Computed values

Within r2SCAN+U, with Eu²⁺ and U = 5 eV, Al2EuH8 (P-1, No. 2) is found to have a r2SCAN+U band gap including 4f electrons of 2.58 eV. AuLi2P (Pnma, No. 62) was studied in HSE06 hybrid DFT, where its V/N equals 17.7 Å³/atom. double perovskite AgBa2IO6 was studied in r2SCAN meta-GGA, where its magnetic moment per atom equals 0.00 μ_B/atom. Within r2SCAN meta-GGA, FeIrLa2O6 (P2_1/c, No. 14) is found to have a maximum local magnetic moment of 3.78 μ_B, a magnetic polarization J of 0.00 T and an energy of the lowest non-ferromagnetic order relative to the ferromagnetic state of -22.4 meV per magnetic atom. Within r2SCAN+U, lithium nickel dioxide (LiNiO2) (C2/m, No. 12) is found to have a magnetic moment per atom of 0.25 μ_B/atom. Within r2SCAN+rVV10, SnSe (P-3m1) is found to have a magnetic moment per atom of 0.00 μ_B/atom. When VO2 (P42/mnm) is measured, the density is 4.65 g/cm³ (C4 (rutile type)). tetragonal rutile vanadium(IV) oxide was studied in r2SCAN+U, where its theoretical density equals 4.67 g/cm³ and its decomposition energy ΔE_d (compound minus competing phases) equals -16 meV/atom. Experiment gives MoO2Cl2 (phase not stated) a density of 3.31 g/cm³ (290 K). Within GGA-PBE, dichlorodioxomolybdenum(VI) (MoO2Cl2) (Fmm2, No. 42) is found to have a theoretical density of 2.71 g/cm³ and an atomisation energy per atom of 4.59 eV atom⁻¹. N3NbTa2 (P-62m, No. 189) was studied in r2SCAN meta-GGA, where its shear elastic modulus equals 193 GPa and its Young modulus equals 483 GPa. Within GGA-PBEsol, BrClEu2F2 (P4mm, No. 99) is found to have a f-electron excitation energy to the unoccupied bands in the Hubbard-I approximation of 3.4 eV. KLa2FeO4 (P-3m1) was studied in r2SCAN meta-GGA (remark: the magnetic order is undecided), where its maximum local magnetic moment equals 2.61 μ_B and its magnetic polarization J equals 0.24 T. Within GGA-PBE, CsTlSe (C2/m) is found to have a magnetic moment per atom of 0.00 μ_B/atom.